Simulation summary

Task: estimate the r2SCAN+D4 result for C20H10N2 (P-1).
Answer: calculated direct gap E_g,dir 0.987 eV

Q: What does DFT (r2SCAN) give for PbSnTe2 (P-1) (P-1 order)?
A: The cell volume per atom is 34 A^3/atom.

Q: What does rSCAN give for BaSrO2 (P-6m2) (-2% [11-20] uniaxial strain)?
A: The calculated bandgap energy is 3.2 eV.

Task: estimate the AM05 result for TiSnO4 (I-4m2).
Answer: cell volume per atom 13 A^3/atom

Task: estimate the DFT (PBEsol) result for Mg2HgZnSeTe3 (Amm2) (remark: doubtful).
Answer: hole effective mass (harmonic mean over directions) 0.188 m₀

Q: What does vdW-DF give for Sn2Ge2Si3 (R3m) (biaxially strained by -1.6% in the (0001) plane)?
A: The calculated bandgap energy is 0.0 eV.

Task: estimate the OFR2 result for rutile WO2 (P42/mnm) (+0.5% biaxial strain in the (100) plane).
Answer: DOS within ~0.2 eV of E_F 0.305 states/eV per atom, total energy per atom referenced to zero strain 0.591 meV per atom and avg. in-plane stress (+ = tension) 1.812 GPa

Task: estimate the DFT (PBEsol) result for Ta6FeAlGa (P-6) (-0.5% [0001] uniaxial strain).
Answer: DOS within ~0.2 eV of E_F 0.615 states/eV per atom, total energy per atom referenced to zero strain 0.120 meV per atom and σ (uniaxial, tension positive) -0.604 GPa

Q: What does DD-PBE0 give for C6Cl6 (P21/c) (+1% biaxial strain in the (100) plane, other dimensions held)?
A: The calculated bandgap energy is 6.2 eV.

Task: estimate the PET-OMat-S (machine-learned potential) result for CrTaNbN3 (P3m1).
Answer: elastic stiffness coefficient c44 152.4 GPa, Voigt-Reuss-Hill Poisson ratio ν_VRH 0.327, longitudinal wave speed c_L in a polycrystal 6.359 km s⁻¹, S-wave velocity of the polycrystalline material 3.223 km s⁻¹ and Debye temperature Θ_D from the average sound velocity 496.9 K

Task: estimate the rev-vdW-DF2 result for Mo2WPt6Cu3 (Cmmm).
Answer: DOS within ~0.4 eV of E_F 0.563 states/eV per atom

Q: What does r2SCANh give for Cu2Ga2SeTe3 (P1)?
A: The calculated bandgap energy is 1.2 eV.